orthorhombic ILaO4 (No. 29) by r2SCAN+D4 -> magnetic moment 0.00 μB per atom
LiCuSe (Pca21) by DFT-r2SCAN -> magnetic moment 0.00 μB per atom
monoclinic HgI4Pb (No. 8) by optB86b-vdW -> magnetic moment 0.00 μB per atom
orthorhombic SnTe4ThTl2 (No. 74) by r2SCAN+rVV10 -> magnetic moment 0.00 μB per atom